DFT results

derived from HSE06+D3, and from the study of self-trapping (r²SCAN, with the carrier's self-interaction removed), with any spin-orbit correction gives Tm3Ga5O12 (thulium gallium oxide) [Ia-3d] (remark: 4f levels left out) a calculated Eg (incl. any SOC shift) − STH level depth of 3.35 eV.
derived from HSE06, and from the study of self-trapping (r²SCAN, with the carrier's self-interaction removed), with any spin-orbit correction gives theta-Al2O3 [C2/m] a calculated Eg (incl. any SOC shift) − STH level depth of 4.49 eV.
derived from HSE06, and from the study of self-trapping (r²SCAN, with the carrier's self-interaction removed), with any spin-orbit correction gives BaY2O4 [Pnma] a calculated Eg (incl. any SOC shift) − STH level depth of 3.23 eV.
derived from HSE06, and from the study of self-trapping (r²SCAN, with the carrier's self-interaction removed), with any spin-orbit correction gives ilmenite-type magnesium metastannate [R-3] a calculated Eg (incl. any SOC shift) − STH level depth of 2.78 eV.
derived from HSE06, and from the study of self-trapping (r²SCAN, with the carrier's self-interaction removed), with any spin-orbit correction predicts that CeHf3O8 (cerium hafnium oxide) [P1] has a calculated Eg (incl. any SOC shift) − STH level depth of 2.06 eV.
derived from HSE06, and from the study of self-trapping (r²SCAN, with the carrier's self-interaction removed), with any spin-orbit correction gives GaAl2N3 [Cm] a calculated Eg (incl. any SOC shift) − STH level depth of 4.00 eV.
derived from HSE06, and from the study of self-trapping (r²SCAN+rVV10, with the carrier's self-interaction removed), with any spin-orbit correction gives KNa2CuO2 (potassium sodium copper oxide) [I4mm] a calculated Eg (incl. any SOC shift) − STH level depth of 2.12 eV.
derived from HSE06, and from the study of self-trapping (r²SCAN, with the carrier's self-interaction removed), with any spin-orbit correction predicts that K2NiF4-type calcium orthogermanate has a calculated Eg (incl. any SOC shift) − STH level depth of 3.10 eV.
derived from HSE06, and from the study of self-trapping (r²SCAN, with the carrier's self-interaction removed), with any spin-orbit correction predicts that Al2Se2S [Imm2] has a calculated Eg (incl. any SOC shift) − STH level depth of 2.37 eV.
derived from HSE06, and from the study of self-trapping (r²SCAN, with the carrier's self-interaction removed), with any spin-orbit correction gives ZnBeSi2N4 [Pc] a calculated Eg (incl. any SOC shift) − STH level depth of 5.42 eV.
derived from HSE06, and from the study of self-trapping (r²SCAN, with the carrier's self-interaction removed), with any spin-orbit correction predicts that matlockite-type strontium fluorochloride [P4/nmm] has a calculated Eg (incl. any SOC shift) − STH level depth of 4.33 eV.
derived from HSE06, and from the study of self-trapping (r²SCAN, with the carrier's self-interaction removed), with any spin-orbit correction gives Sn6SiO8 [P2_1] a calculated Eg (incl. any SOC shift) − STH level depth of 1.76 eV.
derived from HSE06, and from the study of self-trapping (r²SCAN, with the carrier's self-interaction removed), with any spin-orbit correction predicts that Ba4Nb2O9 [P63/m] has a calculated Eg (incl. any SOC shift) − STH level depth of 2.76 eV.
derived from HSE06, and from the study of self-trapping (r²SCAN+rVV10, with the carrier's self-interaction removed), with any spin-orbit correction gives Na2Se2O7 [P-1] a calculated Eg (incl. any SOC shift) − STH level depth of 1.86 eV.
derived from HSE06, and from the study of self-trapping (r²SCAN, with the carrier's self-interaction removed), with any spin-orbit correction predicts that CaBi2O4 (calcium bismuth oxide) [C2/c] has a calculated Eg (incl. any SOC shift) − STH level depth of 2.13 eV.
derived from HSE06, and from the study of self-trapping (r²SCAN, with the carrier's self-interaction removed), with any spin-orbit correction gives GaOF [P4_12_12] a calculated Eg (incl. any SOC shift) − STH level depth of 2.35 eV.
derived from HSE06, and from the study of self-trapping (r²SCAN, with the carrier's self-interaction removed), with any spin-orbit correction gives MgCN2 [R-3m] a calculated Eg (incl. any SOC shift) − STH level depth of 3.81 eV.
derived from HSE06, and from the study of self-trapping (r²SCAN, with the carrier's self-interaction removed), with any spin-orbit correction predicts that monoclinic indium tantalate has a calculated Eg (incl. any SOC shift) − STH level depth of 3.47 eV.
derived from HSE06, and from the study of self-trapping (r²SCAN+rVV10, with the carrier's self-interaction removed), with any spin-orbit correction predicts that Mg3CdS4 (magnesium cadmium sulfide) [P-43m] has a calculated Eg (incl. any SOC shift) − STH level depth of 2.65 eV.
derived from HSE06, and from the study of self-trapping (r²SCAN, with the carrier's self-interaction removed), with any spin-orbit correction gives monoclinic gallium oxide a calculated Eg (incl. any SOC shift) − STH level depth of 2.34 eV.
derived from HSE06, and from the study of self-trapping (r²SCAN, with the carrier's self-interaction removed), with any spin-orbit correction predicts that sodium indate (NaInO2) [R-3m] has a calculated Eg (incl. any SOC shift) − STH level depth of 2.33 eV.
derived from HSE06, and from the study of self-trapping (r²SCAN, with the carrier's self-interaction removed), with any spin-orbit correction gives Be2AlO2N [Cmc2_1] a calculated Eg (incl. any SOC shift) − STH level depth of 5.05 eV.
derived from HSE06, and from the study of self-trapping (r²SCAN+rVV10, with the carrier's self-interaction removed), with any spin-orbit correction predicts that SbTeS5 [P1] has a calculated Eg (incl. any SOC shift) − STH level depth of 1.57 eV.
derived from HSE06, and from the study of self-trapping (r²SCAN+rVV10, with the carrier's self-interaction removed), with any spin-orbit correction gives C4H6O5N6 [P2_1] a calculated Eg (incl. any SOC shift) − STH level depth of 2.42 eV.